We ran DFT (PBEsol) on vanadium disilicide (VSi2) (P6_222, no. 180) (C40 structure, uniaxial tension along [10-10], all other stress components relaxed) (remark: the same calculation in r2SCAN missed its lab check) and found that its tensile σ_ideal (first true-stress peak) is 26.7 GPa.

We ran RPBE on Cu3Sn (Pmmn, no. 59) (D0a, cell axes b < c < a, [001] uniaxial tensile loading, transverse and shear stresses relaxed) (remark: the same calculation in r2SCAN missed its lab check) and found that its tensile σ_ideal (first true-stress peak) is 4.78 GPa.

We ran r2SCAN meta-GGA on zirconium (Zr) (P6_3/mmc, no. 194) (tensile axis ∥ [2-1-10], all other σ_ij = 0) (remark: this method missed its lab check) and found that its tensile σ_ideal (first true-stress peak) is 4.03 GPa and its normalised ideal strength σ_id/E is 0.034.

When ZrN (Fm-3m) (in tension along [111], other stresses relaxed) is calculated with RPBE (remark: the same calculation in r2SCAN missed its lab check; in r2SCAN an instability sets in before the peak), the tensile σ_ideal (first true-stress peak) is 82.4 GPa.